Computed values

Task: estimate the LDA result for Sc2Co3Ga intermetallic (R-3m, no. 166) (uniaxially strained by +0.5% along [1-100]).
Answer: density of electronic states g(E) within roughly 0.2 eV on either side of the Fermi level 1.114 states/eV per atom, E(ε) − E(0) 0.100 meV atom⁻¹ and uniaxial stress (+ tensile, − compressive) 0.989 GPa

Q: What does r²SCAN give for VMoIrCu intermetallic (Pmmm, no. 47)?
A: The density of electronic states g(E) within roughly 0.2 eV on either side of the Fermi level is 0.610 states/eV per atom, the mean Fermi velocity ⟨v_F⟩ is 4.559 10⁵ m/s, the Drude ħω_p (rms average over x, y and z) is 5.739 eV and the product of resistivity and electron mean free path, averaged over directions is 8.598 10⁻¹⁶ Ω m².

Task: estimate the PBEsol result for TaTi2SiC4 (P3m1, no. 156).
Answer: density of electronic states g(E) within roughly 0.2 eV on either side of the Fermi level 0.288 states/eV per atom, shear modulus (VRH average) 60.65 GPa, Young's modulus (Voigt–Reuss–Hill average) 164.5 GPa, C11 299.1 GPa, C12 131.9 GPa and C13 140.2 GPa

Task: estimate the r²SCAN result for FeNiAl2 intermetallic (P4/mmm, no. 123).
Answer: density of electronic states g(E) within roughly 0.2 eV on either side of the Fermi level 0.470 states/eV per atom and mean Fermi velocity ⟨v_F⟩ 3.456 10⁵ m/s

Q: What does PBEsol give for BaHfBi2 (R-3m)?
A: The density of electronic states g(E) within roughly 0.2 eV on either side of the Fermi level is 0.245 states/eV per atom, the mean Fermi velocity ⟨v_F⟩ is 5.967 10⁵ m/s, the shear modulus (VRH average) is 24.17 GPa, the Young's modulus (Voigt–Reuss–Hill average) is 62.32 GPa, the C11 is 77.46 GPa and the C12 is 25.41 GPa.

Task: estimate the PBEsol result for MgLaCuGa2 (I-4m2).
Answer: density of electronic states g(E) within roughly 0.2 eV on either side of the Fermi level 0.485 states/eV per atom, shear modulus (VRH average) 41.65 GPa, Young's modulus (Voigt–Reuss–Hill average) 105.2 GPa, C11 123.0 GPa, C12 45.41 GPa and C13 56.15 GPa

Task: estimate the PBEsol result for vanadium oxide (VO2) (Fm-3m, no. 225) (same cell size and shape as CrO2).
Answer: density of electronic states g(E) within roughly 0.2 eV on either side of the Fermi level 0.630 states/eV per atom, mean Fermi velocity ⟨v_F⟩ 1.529 10⁵ m/s, spin polarization near E_F 100 % and maximum spin magnetic moment on a single atom 1.103 Bohr magnetons

Q: What does WC give for TaNbW6 intermetallic (P4/mmm, no. 123) (remark: doubtful: the k-mesh, or the interpolation on it, may be too coarse)?
A: The density of electronic states g(E) within roughly 0.2 eV on either side of the Fermi level is 0.379 states/eV per atom.

Q: What does PBEsol give for lanthanum iron germanide (La3FeGe) (P4mm, no. 99) (same cell size and shape as La3FeSn)?
A: The density of electronic states g(E) within roughly 0.2 eV on either side of the Fermi level is 0.553 states/eV per atom.

Q: What does LDA (VWN) give for yttrium magnesium silicide (YMg2Si2) (C2/m, no. 12)?
A: The density of electronic states g(E) within roughly 0.2 eV on either side of the Fermi level is 0.402 states/eV per atom.

Task: estimate the PBEsol result for Cu2Al intermetallic (Fm-3m, no. 225).
Answer: density of electronic states g(E) within roughly 0.2 eV on either side of the Fermi level 0.387 states/eV per atom, mean Fermi velocity ⟨v_F⟩ 11.10 10⁵ m/s, Drude ħω_p (rms average over x, y and z) 9.429 eV and product of resistivity and electron mean free path, averaged over directions 6.367 10⁻¹⁶ Ω m²

Q: What does WC+SOC give for Ag2Cu intermetallic (I4/mmm, no. 139)?
A: The density of electronic states g(E) within roughly 0.2 eV on either side of the Fermi level is 0.288 states/eV per atom and the mean Fermi velocity ⟨v_F⟩ is 10.43 10⁵ m/s.

Task: estimate the HSE06 result for Hf2ZnGa (Amm2).
Answer: density of electronic states g(E) within roughly 0.2 eV on either side of the Fermi level 0.490 states/eV per atom and mean Fermi velocity ⟨v_F⟩ 5.955 10⁵ m/s

Q: What does optB88-vdW give for GaAl3N2Sb2 (P3m1, no. 156)?
A: The density of electronic states g(E) within roughly 0.2 eV on either side of the Fermi level is 0.263 states/eV per atom.

Q: What does r2SCAN+rVV10 give for CuPd2In3 intermetallic (P-3m1, no. 164)?
A: The density of electronic states g(E) within roughly 0.2 eV on either side of the Fermi level is 0.229 states/eV per atom.

Task: estimate the AM05 result for Ta2MoN3 (R32).
Answer: density of electronic states g(E) within roughly 0.2 eV on either side of the Fermi level 0.391 states/eV per atom

Q: What does PBEsol give for aluminum indium selenide (AlIn3Se4) (Pm-3m, no. 221) (same cell size and shape as AlIn3Te4)?
A: The density of electronic states g(E) within roughly 0.2 eV on either side of the Fermi level is 0.550 states/eV per atom.

Q: What does r2SCAN+rVV10 give for zirconium titanium germanide (ZrTiGe) (P-62m, no. 189)?
A: The density of electronic states g(E) within roughly 0.2 eV on either side of the Fermi level is 0.567 states/eV per atom.

Task: estimate the HISS result for niobium titanium carbide (NbTi2C2) (R-3m, no. 166).
Answer: density of electronic states g(E) within roughly 0.2 eV on either side of the Fermi level 0.559 states/eV per atom

Q: What does PBEsol give for La4Pd2Zn2BC (I4/mmm) (+2.4% uniaxial strain along [100], other dimensions held)?
A: The density of electronic states g(E) within roughly 0.2 eV on either side of the Fermi level is 0.672 states/eV per atom, the E(ε) − E(0) is 3.884 meV atom⁻¹ and the uniaxial stress (+ tensile, − compressive) is 2.275 GPa.

Task: estimate the r²SCAN result for ZnAl3 intermetallic (P-6m2, no. 187).
Answer: density of electronic states g(E) within roughly 0.2 eV on either side of the Fermi level 0.389 states/eV per atom, mean Fermi velocity ⟨v_F⟩ 10.70 10⁵ m/s, Drude ħω_p (rms average over x, y and z) 10.61 eV, basal-plane Drude plasma energy ħω_p 10.61 eV, unscreened plasma frequency along c 10.62 eV and product of resistivity and electron mean free path, averaged over directions 6.162 10⁻¹⁶ Ω m²

Task: estimate the vdW-DF2 result for Zr2RuIn (P4/mmm) (at 16 GPa).
Answer: density of electronic states g(E) within roughly 0.2 eV on either side of the Fermi level 0.883 states/eV per atom and mean Fermi velocity ⟨v_F⟩ 2.551 10⁵ m/s

Task: estimate the LAK result for BaLuTe2 (P4/mmm).
Answer: density of electronic states g(E) within roughly 0.2 eV on either side of the Fermi level 0.568 states/eV per atom and mean Fermi velocity ⟨v_F⟩ 5.481 10⁵ m/s

Q: What does HSE06 give for Sr2MgZn (P4mm)?
A: The density of electronic states g(E) within roughly 0.2 eV on either side of the Fermi level is 0.655 states/eV per atom, the mean Fermi velocity ⟨v_F⟩ is 4.385 10⁵ m/s, the shear modulus (VRH average) is 11.41 GPa, the Young's modulus (Voigt–Reuss–Hill average) is 28.62 GPa, the C11 is 40.01 GPa and the C12 is 4.71 GPa.

Q: What does LDA (VWN) give for TaNiRhZn intermetallic (I-4m2, no. 119) (same cell size and shape as TaIrRhZn)?
A: The density of electronic states g(E) within roughly 0.2 eV on either side of the Fermi level is 0.891 states/eV per atom, the mean Fermi velocity ⟨v_F⟩ is 1.997 10⁵ m/s and the maximum spin magnetic moment on a single atom is 0.000 Bohr magnetons.

Q: What does WC give for calcium aluminum silicide (CaAl2Si2) (P63/mmc, no. 194)?
A: The density of electronic states g(E) within roughly 0.2 eV on either side of the Fermi level is 0.190 states/eV per atom.

Q: What does PBEsol give for SrPt4Ag intermetallic (F-43m, no. 216)?
A: The density of electronic states g(E) within roughly 0.2 eV on either side of the Fermi level is 0.591 states/eV per atom, the shear modulus (VRH average) is 65.06 GPa, the Young's modulus (Voigt–Reuss–Hill average) is 172.2 GPa, the C11 is 231.9 GPa, the C12 is 127.3 GPa and the C44 is 75.29 GPa.

Task: estimate the OFR2 result for ScV3Ru4 intermetallic (P4/mmm, no. 123).
Answer: density of electronic states g(E) within roughly 0.2 eV on either side of the Fermi level 1.121 states/eV per atom

Q: What does MS-PBEl give for europium zinc silicide (EuZnSi) (P63/mmc, no. 194)?
A: The density of electronic states g(E) within roughly 0.2 eV on either side of the Fermi level is 1.615 states/eV per atom, the spin polarization near E_F is 96.94 % and the maximum spin magnetic moment on a single atom is 6.544 Bohr magnetons.

Task: estimate the r2SCAN+SOC result for titanium tantalum antimonide (TiTaSb) (I4/mmm, no. 139) (shear strain of +3.6% between the [001] and [110] directions).
Answer: density of electronic states g(E) within roughly 0.2 eV on either side of the Fermi level 0.553 states/eV per atom, E(ε) − E(0) 3.186 meV atom⁻¹ and stress in shear 1.464 GPa

Q: What does r²SCAN give for TiPdAu (I4mm) (-1.5% biaxial strain in the (110) plane, other dimensions held)?
A: The density of electronic states g(E) within roughly 0.2 eV on either side of the Fermi level is 0.448 states/eV per atom, the mean Fermi velocity ⟨v_F⟩ is 4.147 10⁵ m/s, the E(ε) − E(0) is 10.31 meV atom⁻¹ and the mean biaxial stress (tension positive) is -7.247 GPa.

Q: What does rSCAN give for Ti2NiAg intermetallic (P4/mmm, no. 123)?
A: The density of electronic states g(E) within roughly 0.2 eV on either side of the Fermi level is 1.229 states/eV per atom and the mean Fermi velocity ⟨v_F⟩ is 2.828 10⁵ m/s.